Calculated properties

| Formula | Symmetry | Case | Theory | Remark | Work function [eV] |
|---|---|---|---|---|---|
| NbNiTe₅ | No. 63 | isolated sheet, 1 monolayer | HSEsol | doubtful | 5.01 |
| Hf3Cu4Si2 | P-62m | (10-10) surface, 16.2 Å film | r²SCAN+SOC | - | 3.51 |
| HfZrAuAg(110) slab | No. 99 | t_film = 4.9 Å | HSEsol | - | 4.19 |
| Zr₃CoNi₂Al₃ | - | (101̄0)-oriented film, thickness ≈ 12 Å, indices referred to the ordered cell, Pt substituted for the outermost Ni | TASK | - | 3.44 |
| Sc₂NiCu₆(001) slab | No. 12 | t_film = 11.2 Å | r2SCAN | - | 3.48 |
| NbW₂Mo₄(100) slab | No. 69 | t_film = 7.9 Å | r²SCAN+SOC | - | 4.09 |
| tricopper silicide | - | (0001)-oriented film, thickness t ≈ 8 Å | BLYP | doubtful: the k-mesh, or the interpolation on it, may be too coarse | 4.37 |
| Ga₂AlN₂As(100) slab | No. 44 | t_film = 6.8 Å | r2SCAN | - | 4.10 |
| Sc4Ru3Si | P4/mmm | (110) surface, 11.4 Å film | r²SCAN+SOC | - | 4.12 |
| dhcp FeH | P63/mmc | (11-20) surface, 3.9 Å film | PBEsol | - | 3.86 |
| YScAu₂Ga₂(112̄0) slab | No. 164 | t_film = 8.8 Å | PBEsol | - | 4.36 |
| PtAs | P63/mmc | (10-10) surface, 13.4 Å film | r²SCAN+D3(BJ) | - | 4.93 |
| Pd₈Au(100) slab | No. 139 | t_film = 12.4 Å | WC | - | 4.75 |
| Rh₂Ni₃(101̄1) slab | No. 166 | t_film = 6.7 Å | r2SCAN | doubtful | 4.60 |
| MgPt8 | I4/mmm | (110) surface, 11.7 Å film | HISS | - | 5.62 |
| Pr₂Fe₂O₃Se₂(100) slab | No. 139 | t_film = 3.9 Å | PBEsol | - | 4.17 |
| Sr₂HgGe(110) slab | No. 225 | t_film = 8.2 Å | HSEsol+SOC | - | 3.09 |
| ordered Ta₂W₂.₅Mo₀.₅(110) slab | No. 123 | t_film = 9.0 Å | r2SCAN | - | 4.74 |
| Pt5NiGe4 | Amm2 | (010) surface, 6.9 Å film | HSE06 | - | 4.88 |
| MgAg2Cu | - | (110) film, about 11 Å thick, with Cd for the outermost Ag | PBEsol | doubtful | 4.26 |
| Au₃Cu(100) slab | No. 139 | t_film = 9.9 Å | PBEsol | - | 5.03 |
| SrLa₄Te₅(100) slab | No. 139 | t_film = 9.1 Å | r2SCAN | - | 2.66 |
| Ca₅Pd₂(001) slab | No. 15 | t_film = 11.3 Å | HSE06 | - | 2.91 |
| MgAuBiTe₃(100) slab | No. 11 | t_film = 8.4 Å | HSE06 | doubtful: the smearing may have much effect on the result | 3.93 |